Relaxed structures from a DFT study of Li on Zn's site at the intrinsic stacking fault on (111) in ZnS (F-43m)

They can include metastable forms and reference structures, such as a clean host or a free molecule. Learned potentials proposed many of the starting structures, and made any amorphous part.

A guest at one site (LiS96Zn95, charge -1), relaxed in r2SCAN:
192
Lattice="11.4345 -6.6017 0 0 13.2034 0 0 0 24.9151" pbc="T T T"
S 5.717 -3.301 2.321
S 9.529 -3.301 2.323
S 0 0 2.322
S 3.812 0 2.322
S 7.623 0 2.321
S 1.906 3.301 2.322
S 5.717 3.3 2.323
S 9.529 3.301 2.321
S 0 6.601 2.321
S 3.812 6.601 2.321
S 7.623 6.602 2.321
S 1.906 9.903 2.323
Zn 7.623 -4.401 3.106
Zn 1.906 -1.099 3.109
Zn 5.717 -1.1 3.107
Zn 9.528 -1.1 3.106
Zn 0.001 2.2 3.109
Zn 3.811 2.2 3.109
Zn 7.624 2.201 3.106
Zn 1.906 5.501 3.107
Zn 5.718 5.501 3.106
Zn 9.529 5.501 3.107
Zn 0 8.801 3.106
Zn 3.811 8.801 3.106
S 7.622 -4.4 5.433
S 1.906 -1.098 5.434
S 5.717 -1.1 5.434
S 9.527 -1.1 5.433
S 0.002 2.199 5.434
S 3.81 2.199 5.434
S 7.624 2.202 5.433
S 1.906 5.501 5.434
S 5.719 5.502 5.433
S 9.529 5.502 5.434
S 0.001 8.8 5.433
S 3.811 8.8 5.433
Zn 9.529 -5.499 6.223
Zn 7.622 -2.2 6.225
Zn 11.433 -2.202 6.222
Zn 1.906 1.1 6.243
Zn 5.717 1.103 6.223
Zn 9.529 1.1 6.223
Zn 3.813 4.4 6.223
Zn 7.625 4.402 6.225
Zn 1.906 7.7 6.225
Zn 5.717 7.702 6.223
Zn 0.002 11.002 6.223
Zn 3.809 11.002 6.223
S 9.526 -5.499 8.542
S 11.431 -2.2 8.542
S 5.72 1.102 8.542
S 9.529 1.1 8.547
S 3.815 4.402 8.542
S 5.717 7.702 8.547
S 0.001 11 8.542
S 3.811 11 8.542
S 7.622 -2.2 8.55
S 1.906 1.1 8.555
S 7.624 4.401 8.55
S 1.906 7.701 8.55
Zn 5.713 -3.299 9.341
Zn 9.532 -3.303 9.345
Zn 7.62 0.003 9.34
Zn 5.714 3.299 9.344
Zn 9.533 3.302 9.34
Zn -0.001 6.597 9.34
Zn 3.812 6.597 9.34
Zn 7.626 6.604 9.34
Zn 1.906 9.906 9.344
Zn 3.817 -0.003 9.369
Zn 1.905 3.307 9.369
Zn 11.429 6.598 9.37
S 9.534 -3.304 11.674
S 3.84 -0.016 11.657
S 7.636 -0.002 11.671
S 11.43 0.012 11.671
S 1.906 3.333 11.658
S 5.713 3.298 11.674
S 9.521 3.291 11.671
S 3.816 6.614 11.671
S 7.611 6.6 11.671
S 11.407 6.586 11.658
S 1.906 9.908 11.674
S 5.725 9.893 11.671
Zn 3.823 -2.169 12.434
Zn 7.63 -2.204 12.443
Li 1.906 1.101 12.448
Zn 5.696 1.075 12.434
Zn 0.033 4.395 12.434
Zn 3.779 4.395 12.434
Zn 7.616 4.397 12.443
Zn 11.424 4.433 12.434
Zn 1.906 7.71 12.443
Zn 9.55 7.677 12.434
Zn 9.529 1.1 12.453
Zn 5.717 7.702 12.453
S 3.815 -2.197 14.788
S 7.625 -2.202 14.789
S 1.906 1.1 14.824
S 5.716 1.095 14.788
S 9.529 1.1 14.796
S 0.005 4.402 14.788
S 3.806 4.402 14.788
S 7.621 4.4 14.789
S 11.431 4.405 14.788
S 1.906 7.704 14.789
S 5.717 7.702 14.796
S 9.531 7.697 14.788
Zn 9.538 -3.306 15.548
Zn 5.709 3.296 15.548
Zn 1.906 9.913 15.548
Zn 5.712 -3.295 15.557
Zn 0.031 0.018 15.56
Zn 3.781 0.018 15.561
Zn 7.616 0.002 15.557
Zn 1.906 3.266 15.56
Zn 9.534 3.306 15.557
Zn 0.002 6.595 15.557
Zn 3.809 6.595 15.557
Zn 7.63 6.603 15.557
S 5.721 -3.302 17.902
S 9.532 -3.303 17.898
S 3.82 -0.005 17.916
S 7.625 -0.003 17.902
S 1.906 3.311 17.916
S 5.714 3.299 17.898
S 9.525 3.3 17.902
S 0.001 6.605 17.902
S 3.81 6.605 17.902
S 7.621 6.599 17.902
S 11.426 6.597 17.916
S 1.906 9.906 17.898
Zn 7.627 -4.403 18.668
Zn 1.906 -1.094 18.67
Zn 5.72 -1.102 18.677
Zn 9.532 -1.103 18.668
Zn 0.005 2.197 18.67
Zn 3.806 2.198 18.67
Zn 7.619 2.199 18.668
Zn 1.906 5.504 18.677
Zn 5.714 5.498 18.668
Zn 9.526 5.5 18.677
Zn 0.001 8.807 18.668
Zn 3.811 8.806 18.668
S 7.624 -4.402 21.012
S 1.906 -1.101 21.016
S 5.721 -1.103 21.019
S 9.53 -1.101 21.012
S 0 2.201 21.016
S 3.812 2.201 21.016
S 7.622 2.199 21.012
S 1.906 5.506 21.019
S 5.716 5.501 21.012
S 9.525 5.499 21.019
S 0 8.804 21.012
S 3.812 8.804 21.012
Zn 9.53 -5.502 21.788
Zn 3.812 -2.2 21.788
Zn 7.627 -2.203 21.789
Zn 1.906 1.1 21.788
Zn 5.717 1.1 21.788
Zn 9.529 1.1 21.784
Zn 0.001 4.401 21.788
Zn 3.811 4.401 21.788
Zn 7.62 4.399 21.789
Zn 1.906 7.706 21.789
Zn 5.717 7.702 21.784
Zn 0 11.004 21.788
S 9.529 -5.502 24.126
S 3.812 -2.201 24.126
S 7.625 -2.202 24.126
S 1.906 1.1 24.126
S 5.718 1.1 24.126
S 9.529 1.1 24.123
S 0 4.401 24.126
S 3.812 4.401 24.126
S 7.622 4.4 24.126
S 1.906 7.704 24.126
S 5.717 7.702 24.123
S 0 11.003 24.126
Zn 5.718 -3.301 24.904
Zn 9.53 -3.302 24.906
Zn 0 0 24.905
Zn 3.812 0 24.905
Zn 7.624 0 24.904
Zn 1.906 3.301 24.905
Zn 5.716 3.3 24.906
Zn 9.528 3.3 24.904
Zn 0 6.602 24.904
Zn 3.812 6.602 24.904
Zn 7.623 6.601 24.904
Zn 1.906 9.904 24.906

A guest at one site (LiS96Zn95, charge -1), relaxed in r2SCAN:
192
Lattice="11.4345 -6.6017 0 0 13.2034 0 0 0 24.9151" pbc="T T T"
Zn 7.623 0 -0.002
Zn 3.812 6.602 -0.002
S 5.713 -3.298 2.32
S 9.529 -3.302 2.321
S 0 0 2.321
S 3.811 0 2.321
S 7.623 0 2.326
S 1.906 3.299 2.321
S 5.722 3.303 2.32
S 9.53 3.302 2.321
S 0 6.596 2.32
S 3.812 6.602 2.326
S 7.625 6.602 2.321
S 1.905 9.903 2.321
Zn 7.62 -4.399 3.106
Zn 1.904 -1.099 3.119
Zn 5.715 -1.099 3.114
Zn 9.529 -1.104 3.114
Zn 0 2.199 3.119
Zn 3.816 2.203 3.106
Zn 7.626 2.202 3.114
Zn 1.906 5.498 3.114
Zn 5.721 5.503 3.114
Zn 9.531 5.502 3.119
Zn 0 8.798 3.106
Zn 3.809 8.804 3.114
S 7.615 -4.397 5.424
S 1.901 -1.097 5.436
S 5.713 -1.097 5.439
S 9.529 -1.106 5.439
S 0 2.194 5.436
S 3.82 2.205 5.424
S 7.628 2.203 5.439
S 1.906 5.496 5.439
S 5.722 5.504 5.439
S 9.535 5.504 5.436
S 0 8.793 5.424
S 3.807 8.805 5.439
Zn 3.799 -2.193 6.229
Zn 7.618 -2.204 6.223
Zn 5.718 1.106 6.223
Zn 9.534 1.097 6.223
Zn 0 4.386 6.229
Zn 3.817 4.398 6.223
Zn 7.636 4.408 6.23
Zn 1.901 7.699 6.223
Zn 5.717 7.708 6.223
Zn 9.519 -5.496 6.253
Zn 1.916 1.106 6.253
Zn 0 10.991 6.253
S 9.506 -5.488 8.538
S 1.929 1.114 8.538
S 0 10.977 8.538
S 3.806 -2.197 8.556
S 7.615 -2.193 8.55
S 5.729 1.104 8.55
S 9.526 1.089 8.55
S 0 4.394 8.556
S 3.821 4.409 8.55
S 7.629 4.404 8.556
S 1.909 7.69 8.55
S 5.706 7.705 8.55
Zn 5.71 -3.296 9.323
Zn 9.518 -3.334 9.311
Li 0 0 9.336
Zn 3.789 0.026 9.311
Zn 7.623 0 9.328
Zn 1.917 3.268 9.311
Zn 5.726 3.305 9.323
Zn 9.563 3.307 9.311
Zn 0 6.593 9.323
Zn 3.812 6.602 9.328
Zn 7.646 6.628 9.311
Zn 1.872 9.909 9.311
S 5.716 -3.3 11.669
S 9.526 -3.305 11.667
S 0.001 0 11.707
S 3.81 0.005 11.667
S 7.623 0 11.672
S 1.909 3.297 11.667
S 5.719 3.302 11.669
S 9.534 3.3 11.667
S 0 6.599 11.669
S 3.812 6.602 11.672
S 7.625 6.606 11.667
S 1.901 9.901 11.667
Zn 9.558 -5.519 12.445
Zn 3.803 -2.196 12.433
Zn 7.629 -2.205 12.44
Zn 1.877 1.083 12.445
Zn 5.711 1.098 12.44
Zn 9.53 1.107 12.44
Zn 0 4.391 12.433
Zn 3.806 4.396 12.44
Zn 7.632 4.406 12.433
Zn 1.905 7.709 12.44
Zn 5.725 7.699 12.44
Zn 0.001 11.036 12.445
S 9.522 -5.498 14.803
S 3.811 -2.2 14.787
S 7.622 -2.2 14.79
S 1.913 1.104 14.803
S 5.719 1.101 14.79
S 9.529 1.099 14.79
S 0 4.399 14.787
S 3.813 4.402 14.79
S 7.625 4.402 14.787
S 1.906 7.701 14.79
S 5.716 7.702 14.79
S 0 10.995 14.803
Zn 0 0 15.55
Zn 5.715 -3.3 15.557
Zn 9.529 -3.301 15.562
Zn 3.812 0 15.562
Zn 7.623 0 15.559
Zn 1.907 3.301 15.562
Zn 5.72 3.302 15.557
Zn 9.529 3.3 15.562
Zn 0 6.599 15.557
Zn 3.812 6.601 15.559
Zn 7.623 6.602 15.562
Zn 1.906 9.902 15.562
S 5.718 -3.301 17.9
S 9.529 -3.299 17.905
S 0 0 17.9
S 3.814 -0.002 17.905
S 7.623 0 17.901
S 1.906 3.303 17.905
S 5.717 3.3 17.9
S 9.527 3.3 17.905
S 0 6.602 17.9
S 3.812 6.601 17.901
S 7.621 6.6 17.905
S 1.908 9.901 17.905
Zn 7.624 -4.402 18.675
Zn 1.904 -1.1 18.674
Zn 5.719 -1.102 18.677
Zn 9.53 -1.099 18.677
Zn 0 2.198 18.674
Zn 3.811 2.2 18.675
Zn 7.622 2.2 18.677
Zn 1.906 5.503 18.677
Zn 5.716 5.5 18.677
Zn 9.531 5.502 18.674
Zn 0 8.803 18.675
Zn 3.814 8.802 18.677
S 7.623 -4.401 21.013
S 1.906 -1.1 21.013
S 5.718 -1.101 21.014
S 9.529 -1.1 21.014
S 0 2.2 21.013
S 3.812 2.2 21.014
S 7.623 2.2 21.014
S 1.906 5.502 21.014
S 5.717 5.501 21.014
S 9.529 5.501 21.013
S 0 8.802 21.014
S 3.813 8.802 21.014
Zn 9.529 -5.502 21.792
Zn 3.811 -2.201 21.791
Zn 7.624 -2.201 21.794
Zn 1.906 1.1 21.792
Zn 5.717 1.1 21.794
Zn 9.529 1.101 21.794
Zn 0 4.4 21.791
Zn 3.811 4.401 21.794
Zn 7.624 4.401 21.791
Zn 1.906 7.702 21.794
Zn 5.718 7.701 21.794
Zn 0 11.003 21.792
S 9.529 -5.502 24.124
S 3.811 -2.2 24.123
S 7.623 -2.2 24.126
S 1.906 1.1 24.124
S 5.718 1.1 24.126
S 9.529 1.1 24.126
S 0 4.4 24.123
S 3.812 4.401 24.126
S 7.624 4.402 24.123
S 1.906 7.702 24.126
S 5.717 7.702 24.126
S 0 11.003 24.124
Zn 5.716 -3.3 24.909
Zn 9.53 -3.301 24.91
Zn 0 0 24.911
Zn 3.811 0 24.91
Zn 1.906 3.3 24.91
Zn 5.72 3.302 24.909
Zn 9.529 3.301 24.91
Zn 0 6.599 24.909
Zn 7.624 6.601 24.91
Zn 1.906 9.903 24.91

A guest at one site (LiS96Zn95, charge -1), relaxed in r2SCAN:
192
Lattice="11.4345 -6.6017 0 0 13.2034 0 0 0 24.9151" pbc="T T T"
S 5.719 -3.302 2.323
S 9.529 -3.301 2.323
S 0 0 2.323
S 3.812 0 2.323
S 7.623 0 2.32
S 1.906 3.301 2.323
S 5.716 3.3 2.323
S 9.529 3.301 2.323
S 0 6.603 2.323
S 3.812 6.601 2.32
S 7.623 6.601 2.323
S 1.906 9.902 2.323
Zn 7.625 -4.402 3.103
Zn 1.906 -1.1 3.103
Zn 5.718 -1.101 3.101
Zn 9.529 -1.1 3.101
Zn 0 2.2 3.103
Zn 3.811 2.2 3.103
Zn 7.623 2.2 3.101
Zn 1.906 5.502 3.101
Zn 5.717 5.501 3.101
Zn 9.529 5.501 3.102
Zn 0 8.803 3.103
Zn 3.812 8.802 3.101
S 7.624 -4.402 5.435
S 1.906 -1.1 5.435
S 5.718 -1.1 5.433
S 9.529 -1.1 5.433
S 0 2.2 5.435
S 3.811 2.2 5.435
S 7.624 2.2 5.433
S 1.907 5.501 5.433
S 5.717 5.502 5.433
S 9.529 5.501 5.434
S 0 8.803 5.435
S 3.812 8.802 5.433
Zn 9.53 -5.502 6.222
Zn 3.812 -2.201 6.217
Zn 7.623 -2.201 6.219
Zn 1.905 1.099 6.222
Zn 5.718 1.101 6.219
Zn 9.529 1.1 6.219
Zn 0 4.401 6.217
Zn 3.812 4.401 6.219
Zn 7.623 4.401 6.217
Zn 1.906 7.701 6.219
Zn 5.717 7.702 6.219
Zn 0 11.004 6.222
S 9.531 -5.502 8.547
S 3.813 -2.201 8.544
S 7.623 -2.201 8.546
S 1.905 1.099 8.547
S 5.718 1.101 8.546
S 9.529 1.099 8.546
S 0.001 4.402 8.544
S 3.813 4.401 8.546
S 7.623 4.4 8.544
S 1.906 7.701 8.546
S 5.717 7.703 8.546
S 0.001 11.004 8.547
Zn 5.717 -3.301 9.342
Zn 9.53 -3.301 9.339
Zn 3.812 -0.001 9.339
Zn 7.624 0 9.34
Zn 1.906 3.301 9.339
Zn 5.718 3.301 9.342
Zn 9.529 3.301 9.339
Zn 0.001 6.601 9.342
Zn 3.812 6.602 9.34
Zn 7.624 6.601 9.339
Zn 1.906 9.903 9.339
Zn 0.001 0 9.36
S 5.719 -3.302 11.67
S 9.53 -3.298 11.663
S 0.001 0 11.675
S 3.815 -0.002 11.662
S 7.624 0 11.668
S 1.906 3.304 11.663
S 5.717 3.3 11.67
S 9.526 3.3 11.662
S 0.001 6.603 11.67
S 3.812 6.601 11.668
S 7.621 6.6 11.662
S 1.91 9.901 11.662
Zn 9.524 -5.499 12.492
Zn 3.809 -2.199 12.466
Zn 7.628 -2.203 12.463
Zn 1.912 1.103 12.491
Zn 5.715 1.097 12.463
Zn 9.529 1.105 12.463
Zn 0.001 4.398 12.466
Zn 3.808 4.399 12.463
Zn 7.626 4.403 12.466
Zn 1.907 7.706 12.463
Zn 5.721 7.699 12.463
Zn 0.001 10.996 12.491
S 9.502 -5.486 14.78
S 3.808 -2.199 14.795
S 7.616 -2.192 14.793
S 1.934 1.116 14.78
S 5.729 1.102 14.793
S 9.525 1.089 14.793
S 0 4.397 14.795
S 3.819 4.41 14.793
S 7.628 4.403 14.795
S 1.91 7.691 14.793
S 5.706 7.703 14.793
S 0 10.971 14.779
Zn 5.711 -3.297 15.56
Zn 9.52 -3.332 15.551
Li 0.001 0 15.561
Zn 3.79 0.023 15.551
Zn 7.623 0 15.57
Zn 1.916 3.27 15.551
Zn 5.724 3.304 15.56
Zn 9.561 3.308 15.551
Zn 0 6.594 15.56
Zn 3.812 6.602 15.569
Zn 7.646 6.625 15.551
Zn 1.875 9.91 15.551
S 5.721 -3.303 17.902
S 9.535 -3.3 17.901
S 0 0 17.932
S 3.81 -0.006 17.901
S 7.623 0 17.908
S 1.901 3.302 17.901
S 5.714 3.299 17.902
S 9.525 3.305 17.901
S 0 6.606 17.902
S 3.812 6.602 17.908
S 7.625 6.596 17.901
S 1.91 9.907 17.901
Zn 7.634 -4.407 18.662
Zn 1.874 -1.082 18.672
Zn 5.711 -1.1 18.668
Zn 9.532 -1.107 18.668
Zn 0 2.164 18.671
Zn 3.802 2.194 18.662
Zn 7.628 2.206 18.668
Zn 1.904 5.495 18.668
Zn 5.725 5.502 18.668
Zn 9.561 5.52 18.672
Zn 0 8.814 18.662
Zn 3.808 8.808 18.668
S 7.627 -4.403 21.011
S 1.914 -1.105 21.027
S 5.72 -1.103 21.014
S 9.531 -1.097 21.014
S 0 2.21 21.027
S 3.809 2.199 21.011
S 7.62 2.2 21.014
S 1.905 5.504 21.014
S 5.716 5.498 21.014
S 9.521 5.496 21.027
S 0 8.806 21.011
S 3.815 8.802 21.014
Zn 9.534 -5.505 21.783
Zn 3.814 -2.202 21.789
Zn 7.627 -2.203 21.781
Zn 1.901 1.097 21.783
Zn 5.714 1.099 21.781
Zn 9.53 1.104 21.781
Zn 0 4.404 21.789
Zn 3.809 4.398 21.781
Zn 7.621 4.4 21.789
Zn 1.906 7.706 21.781
Zn 5.721 7.7 21.781
Zn 0 11.009 21.783
S 9.529 -5.501 24.129
S 3.815 -2.203 24.131
S 7.625 -2.201 24.124
S 1.907 1.1 24.129
S 5.716 1.099 24.124
S 9.529 1.102 24.124
S 0 4.405 24.131
S 3.81 4.4 24.124
S 7.62 4.399 24.131
S 1.906 7.703 24.124
S 5.719 7.701 24.124
S 0 11.002 24.129
Zn 5.721 -3.303 24.901
Zn 9.53 -3.301 24.901
Zn 0 0 24.9
Zn 3.811 -0.001 24.901
Zn 7.623 0 24.897
Zn 1.905 3.3 24.901
Zn 5.714 3.299 24.901
Zn 9.529 3.302 24.901
Zn 0 6.605 24.901
Zn 3.812 6.602 24.897
Zn 7.624 6.601 24.901
Zn 1.906 9.903 24.901

A guest at one site (LiS96Zn95, charge -1), relaxed in r2SCAN:
192
Lattice="11.4345 -6.6017 0 0 13.2034 0 0 0 24.9151" pbc="T T T"
Zn 5.714 -3.299 0.002
Zn 0.002 0.001 0.007
Zn 3.81 0.001 0.007
Zn 7.62 0.002 0.002
Zn 1.906 3.299 0.007
Zn 9.532 3.303 0.002
Zn 0 6.599 0.002
Zn 3.812 6.599 0.002
Zn 7.626 6.604 0.002
S 5.713 -3.298 2.326
S 9.521 -3.296 2.312
S 0.006 0.004 2.324
S 3.806 0.003 2.324
S 7.619 0.004 2.327
S 1.906 3.295 2.324
S 5.725 3.306 2.312
S 9.534 3.304 2.327
S 0 6.597 2.327
S 3.812 6.597 2.327
S 7.628 6.605 2.327
S 1.906 9.894 2.312
Zn 7.623 -4.395 3.111
Zn 11.425 -4.395 3.141
Zn 5.705 -1.093 3.117
Zn 9.523 -1.103 3.112
Zn 3.822 2.207 3.141
Zn 7.623 2.207 3.111
Zn 1.906 5.488 3.117
Zn 5.723 5.499 3.111
Zn 9.541 5.509 3.117
Zn 0.006 8.8 3.111
Zn 3.806 8.8 3.111
Zn 1.906 12.092 3.141
S 11.412 -4.388 5.427
S 5.713 -1.097 5.443
S 9.521 -1.092 5.439
S 3.834 2.214 5.427
S 7.634 2.204 5.439
S 11.432 2.19 5.439
S 1.906 5.496 5.443
S 5.726 5.51 5.439
S 9.534 5.505 5.443
S 3.814 8.792 5.439
S 7.612 8.806 5.439
S 1.906 12.078 5.427
Zn 9.552 -5.476 6.195
Zn 7.616 -2.196 6.207
Zn 11.425 -2.233 6.195
Li 1.906 1.101 6.216
Zn 5.694 1.126 6.194
Zn 9.529 1.101 6.212
Zn 3.822 4.369 6.195
Zn 7.631 4.406 6.207
Zn 1.906 7.694 6.207
Zn 5.717 7.702 6.211
Zn 0.034 11.011 6.195
Zn 3.778 11.011 6.194
S 3.814 -2.196 8.546
S 7.626 -2.202 8.549
S 5.716 1.096 8.546
S 0.005 4.402 8.546
S 3.807 4.402 8.546
S 7.62 4.4 8.549
S 11.432 4.405 8.546
S 1.906 7.706 8.549
S 9.531 7.698 8.546
S 1.906 1.101 8.582
S 9.529 1.101 8.552
S 5.717 7.703 8.551
Zn 5.712 -3.295 9.317
Zn 9.539 -3.306 9.314
Zn 0.031 0.018 9.322
Zn 3.781 0.018 9.322
Zn 7.616 0.003 9.317
Zn 1.906 3.266 9.322
Zn 5.707 3.296 9.314
Zn 9.534 3.306 9.317
Zn 0.002 6.595 9.317
Zn 3.81 6.595 9.317
Zn 7.63 6.604 9.317
Zn 1.906 9.914 9.314
S 5.718 -3.301 11.668
S 9.53 -3.301 11.667
S 3.819 -0.004 11.681
S 7.624 0 11.668
S 1.906 3.309 11.681
S 5.717 3.301 11.667
S 9.528 3.301 11.668
S 0 6.603 11.668
S 3.812 6.603 11.668
S 7.622 6.602 11.668
S 11.428 6.598 11.681
S 1.906 9.904 11.667
Zn 9.529 -5.502 12.446
Zn 3.812 -2.2 12.446
Zn 7.625 -2.201 12.441
Zn 1.906 1.101 12.433
Zn 5.718 1.1 12.446
Zn 9.529 1.101 12.442
Zn 0 4.402 12.446
Zn 3.811 4.402 12.446
Zn 7.622 4.401 12.441
Zn 1.906 7.704 12.441
Zn 5.717 7.702 12.442
Zn 0 11.003 12.446
S 9.527 -5.5 14.792
S 7.623 -2.2 14.788
S 11.433 -2.199 14.793
S 1.906 1.101 14.787
S 5.719 1.102 14.793
S 9.529 1.101 14.788
S 3.814 4.402 14.792
S 7.624 4.402 14.788
S 1.906 7.702 14.788
S 5.717 7.702 14.788
S 0 11.001 14.793
S 3.811 11.001 14.792
Zn 5.718 -3.301 15.564
Zn 9.528 -3.3 15.566
Zn 0.002 0.001 15.561
Zn 3.81 0.001 15.561
Zn 7.624 0 15.564
Zn 1.906 3.3 15.561
Zn 5.719 3.302 15.566
Zn 9.529 3.301 15.564
Zn 0 6.603 15.564
Zn 3.812 6.603 15.564
Zn 7.623 6.602 15.564
Zn 1.906 9.901 15.566
S 5.718 -3.301 17.902
S 9.528 -3.3 17.903
S 0 0 17.9
S 3.811 0.001 17.9
S 7.624 0 17.902
S 1.906 3.301 17.9
S 5.718 3.302 17.903
S 9.528 3.301 17.902
S 0 6.603 17.902
S 3.812 6.603 17.902
S 7.623 6.602 17.902
S 1.906 9.902 17.903
Zn 7.623 -4.401 18.682
Zn 1.906 -1.099 18.68
Zn 5.717 -1.099 18.679
Zn 9.529 -1.1 18.682
Zn 0.001 2.201 18.68
Zn 3.811 2.201 18.68
Zn 7.623 2.201 18.682
Zn 1.906 5.501 18.679
Zn 5.717 5.502 18.682
Zn 9.53 5.502 18.679
Zn 0 8.803 18.682
Zn 3.812 8.803 18.682
S 7.623 -4.401 21.014
S 1.906 -1.1 21.012
S 5.716 -1.099 21.011
S 9.529 -1.099 21.014
S 0 2.201 21.012
S 3.811 2.201 21.012
S 7.624 2.201 21.014
S 1.906 5.501 21.011
S 5.718 5.502 21.014
S 9.53 5.503 21.011
S 0 8.802 21.014
S 3.812 8.802 21.014
Zn 9.529 -5.501 21.798
Zn 3.811 -2.2 21.798
Zn 7.621 -2.199 21.796
Zn 1.906 1.101 21.799
Zn 5.717 1.101 21.798
Zn 9.529 1.101 21.801
Zn 0 4.401 21.798
Zn 3.811 4.401 21.798
Zn 7.625 4.403 21.796
Zn 1.906 7.7 21.796
Zn 5.717 7.702 21.801
Zn 0 11.004 21.798
S 9.53 -5.501 24.124
S 3.811 -2.199 24.124
S 7.618 -2.197 24.123
S 1.906 1.101 24.125
S 5.716 1.101 24.124
S 9.529 1.101 24.129
S 0 4.4 24.124
S 3.811 4.4 24.124
S 7.628 4.404 24.123
S 1.906 7.697 24.123
S 5.717 7.702 24.129
S 0.001 11.004 24.124
Zn 9.525 -3.298 24.909
Zn 5.721 3.304 24.909
Zn 1.906 9.899 24.909

A guest at one site (LiS96Zn95, charge -1), relaxed in r2SCAN:
192
Lattice="11.4345 -6.6017 0 0 13.2034 0 0 0 24.9151" pbc="T T T"
S 5.721 -3.302 2.323
S 9.532 -3.303 2.32
S 3.821 -0.005 2.337
S 7.626 -0.003 2.323
S 1.906 3.311 2.337
S 5.715 3.299 2.321
S 9.526 3.3 2.323
S 0.002 6.605 2.323
S 3.811 6.605 2.323
S 7.621 6.599 2.323
S 11.426 6.597 2.337
S 1.906 9.906 2.321
Zn 7.627 -4.403 3.089
Zn 1.906 -1.094 3.092
Zn 5.721 -1.102 3.098
Zn 9.532 -1.103 3.09
Zn 0.006 2.198 3.092
Zn 3.807 2.198 3.092
Zn 7.62 2.199 3.09
Zn 1.906 5.505 3.098
Zn 5.715 5.499 3.09
Zn 9.526 5.5 3.098
Zn 0.001 8.806 3.09
Zn 3.811 8.806 3.09
S 7.625 -4.402 5.433
S 1.906 -1.101 5.438
S 5.721 -1.102 5.44
S 9.531 -1.101 5.433
S 0 2.201 5.438
S 3.812 2.201 5.438
S 7.622 2.2 5.433
S 1.906 5.506 5.44
S 5.716 5.501 5.433
S 9.526 5.499 5.44
S 0 8.804 5.433
S 3.812 8.804 5.433
Zn 9.53 -5.502 6.209
Zn 3.812 -2.2 6.209
Zn 7.627 -2.203 6.21
Zn 1.906 1.1 6.209
Zn 5.717 1.1 6.209
Zn 9.529 1.1 6.206
Zn 0.001 4.401 6.209
Zn 3.811 4.401 6.209
Zn 7.62 4.399 6.21
Zn 1.906 7.706 6.21
Zn 5.718 7.702 6.206
Zn 0 11.004 6.209
S 9.529 -5.502 8.547
S 3.812 -2.201 8.547
S 7.625 -2.201 8.547
S 1.906 1.1 8.547
S 5.718 1.1 8.547
S 9.529 1.1 8.544
S 0 4.401 8.547
S 3.812 4.401 8.547
S 7.622 4.4 8.547
S 1.906 7.703 8.547
S 5.718 7.702 8.544
S 0 11.003 8.547
Zn 5.718 -3.302 9.33
Zn 9.53 -3.301 9.332
Zn 0.001 0 9.33
Zn 3.812 0 9.33
Zn 7.624 0 9.33
Zn 1.906 3.301 9.33
Zn 5.717 3.3 9.332
Zn 9.529 3.3 9.33
Zn 0 6.602 9.33
Zn 3.812 6.602 9.33
Zn 7.623 6.602 9.329
Zn 1.906 9.903 9.332
S 5.717 -3.302 11.666
S 9.529 -3.301 11.667
S 0.001 0 11.666
S 3.812 0 11.666
S 7.624 0.001 11.666
S 1.906 3.301 11.666
S 5.718 3.301 11.667
S 9.53 3.3 11.666
S -0.001 6.602 11.666
S 3.813 6.602 11.666
S 7.623 6.603 11.666
S 1.906 9.902 11.667
Zn 9.529 -5.502 12.457
Zn 3.812 -2.2 12.457
Zn 7.622 -2.2 12.456
Zn 1.906 1.1 12.459
Zn 5.718 1.1 12.457
Zn 9.529 1.1 12.46
Zn 0.001 4.401 12.458
Zn 3.811 4.401 12.457
Zn 7.625 4.402 12.456
Zn 1.906 7.7 12.456
Zn 5.718 7.702 12.46
Zn 0 11.003 12.457
S 9.53 -5.501 14.787
S 3.811 -2.2 14.787
S 7.619 -2.198 14.786
S 1.906 1.1 14.787
S 5.717 1.101 14.787
S 9.529 1.1 14.791
S 0.001 4.4 14.787
S 3.812 4.4 14.787
S 7.628 4.404 14.786
S 1.906 7.697 14.786
S 5.718 7.702 14.791
S 0.001 11.004 14.787
Zn 5.715 -3.299 15.581
Zn 9.525 -3.299 15.573
Zn 0.002 0.001 15.586
Zn 3.81 0.001 15.586
Zn 7.621 0.002 15.581
Zn 1.906 3.299 15.586
Zn 5.722 3.303 15.573
Zn 9.532 3.303 15.581
Zn 0 6.599 15.581
Zn 3.812 6.598 15.581
Zn 7.626 6.603 15.581
Zn 1.906 9.898 15.573
S 5.713 -3.298 17.905
S 9.521 -3.296 17.891
S 0.006 0.003 17.903
S 3.807 0.003 17.903
S 7.619 0.003 17.905
S 1.906 3.295 17.903
S 5.726 3.306 17.89
S 9.534 3.303 17.905
S 0 6.597 17.905
S 3.812 6.597 17.905
S 7.628 6.605 17.905
S 1.906 9.893 17.89
Zn 7.623 -4.395 18.69
Zn 11.425 -4.395 18.72
Zn 5.706 -1.093 18.695
Zn 9.524 -1.103 18.69
Zn 3.822 2.206 18.72
Zn 7.624 2.207 18.69
Zn 1.906 5.487 18.695
Zn 5.723 5.499 18.69
Zn 9.541 5.509 18.695
Zn 0.006 8.799 18.69
Zn 3.807 8.799 18.69
Zn 1.906 12.092 18.72
S 11.413 -4.388 21.005
S 5.713 -1.097 21.021
S 9.521 -1.092 21.017
S 3.834 2.214 21.005
S 7.634 2.204 21.017
S 11.432 2.19 21.017
S 1.906 5.496 21.021
S 5.726 5.509 21.017
S 9.534 5.504 21.021
S 3.815 8.792 21.017
S 7.613 8.805 21.017
S 1.906 12.078 21.005
Zn 9.552 -5.476 21.773
Zn 7.616 -2.196 21.785
Zn 11.425 -2.233 21.773
Li 1.907 1.101 21.796
Zn 5.694 1.125 21.773
Zn 9.529 1.1 21.791
Zn 3.822 4.369 21.773
Zn 7.631 4.406 21.785
Zn 1.906 7.694 21.785
Zn 5.718 7.702 21.791
Zn 0.034 11.011 21.773
Zn 3.779 11.011 21.773
S 3.816 -2.196 24.125
S 7.627 -2.202 24.127
S 5.716 1.095 24.125
S 9.529 1.1 24.131
S 0.006 4.402 24.125
S 3.807 4.402 24.125
S 7.62 4.399 24.127
S 11.432 4.405 24.125
S 1.906 7.706 24.127
S 5.718 7.702 24.131
S 9.531 7.697 24.125
S 1.907 1.101 24.162
Zn 5.713 -3.295 24.891
Zn 9.54 -3.307 24.886
Zn 0.031 0.018 24.897
Zn 3.782 0.018 24.897
Zn 7.617 0.001 24.891
Zn 1.906 3.266 24.897
Zn 5.707 3.295 24.887
Zn 9.534 3.306 24.891
Zn 0.003 6.595 24.891
Zn 3.81 6.595 24.891
Zn 7.63 6.603 24.891
Zn 1.906 9.915 24.887
